Simulation summary

compound, space group, system, expt., method, theoretical bandgap energy [eV]
3C-CSi, F-43m, pressure: 6 GPa, "CSi (3C, F-43m) at ambient pressure: band gap = 2.23 eV (298 K, indirect)", B3PW91, 2.79
Sr2Tl2NP, Pmmm, at 1 GPa, -, r2SCAN meta-GGA, 0.00
Br3NbO, C2/m, -, -, r2SCAN meta-GGA, 1.61
tetragonal ClOY, -, "(001)-plane biaxial strain: +3%, cell clamped out of plane", -, HSE06@PBE, 6.72